[r2SCAN+rVV10] WSn7Ag16Te8S16 (Fmm2), (100)-oriented surface: surface energy = 0.6 J/m²
[r²SCAN] BaAl4 (I4/mmm), (101) surface: surface energy = 0.9 J/m²
[r2SCAN+rVV10, harmonic] NaIn3As2Se2 (P-4m2): lowest optical phonon at Γ (negative if imaginary) by r2SCAN = 36 cm⁻¹, highest phonon at Γ without the LO shift by r2SCAN = 236 cm⁻¹, lowest phonon among the waves that double the cell (negative if imaginary) by r2SCAN = 10 cm⁻¹, most imaginary phonon (negative, or 0 if there is none) by r2SCAN = 0 cm⁻¹, top of the phonon spectrum by r2SCAN = 245 cm⁻¹, mean phonon frequency by r2SCAN = 142 cm⁻¹
[r2SCAN+rVV10] Ni5Se8 (F-43m): formation energy = -0.3 eV per atom
[RPBE] ordered PrTe0.5S0.5 (R3m), (01-12)-oriented surface: adsorption energy of H by RPBE = -0.68 eV
[r²SCAN] Hf5Sn2 (P-3m1): volume = 22 Å³ per atom
[r²SCAN] Au16Pd8La4H (P4/mmm), treated as non-magnetic: volume = 19 Å³ per atom
[r2SCAN0] Ba7Al16SnO32 (P3): formation energy = -3.3 eV per atom
[r²SCAN] Ni15O16 (R-3m), neutral oxygen-site vacancy, O-rich growth conditions: formation energy = 2.9 eV
[B3LYP] ordered Mg0.0625Zn0.9375O (Cm): volume = 12 Å³ per atom
[r²SCAN] PdBaAs2 (Cmcm): bulk modulus = 71 GPa
[r2SCAN+rVV10] VTaC (P3m1): calculated band gap = 0.0 eV
[r²SCAN] Cu2Pd3Ba (P6/mmm), face: (0 0 1): share of the equilibrium shape on {0001} = 3 %
[r²SCAN] Ag3MgLi (P4/mmm), (110)-oriented surface: surface energy = 0.8 J/m²
[r²SCAN] β-tin(II) pyrophosphate: shear modulus = 14 GPa, Young's modulus = 33 GPa
[r2SCAN+rVV10] Ga3Y (P63/mmc), (10-12)-oriented surface: surface energy = 1.3 J/m²
[r²SCAN] Chevrel Mo6LiSe8: shear modulus = 11 GPa, Young's modulus = 31 GPa
[r²SCAN] Hf2CN4 (P-3m1): bulk modulus = 179 GPa
[HSE] olivine-type Mg2SiS4: volume = 20 Å³ per atom
[r²SCAN] AgNb8Mo3O32 (P1): density = 4.40 g/cm³, energy above competing phases = 100 meV/atom, cohesive energy = 6.01 eV/atom
[r2SCAN+rVV10] Zn3In2Te6 (R3): shear modulus = 19 GPa, Young's modulus = 50 GPa
[r²SCAN] RhTa8 (R-3), (0001)-oriented surface: work function = 3.8 eV
[derived from HSE06, and from the study of self-trapping (r2SCAN, with the carrier's self-interaction removed), with any spin-orbit correction] SnGe2O6 (Ibam): calculated band gap, with any spin-orbit shift, less the depth of the self-trapped hole's level = 2.37 eV
[r²SCAN] triclinic CaSi2O5: density = 3.55 g/cm³, energy above competing phases = 62 meV/atom, cohesive energy = 6.32 eV/atom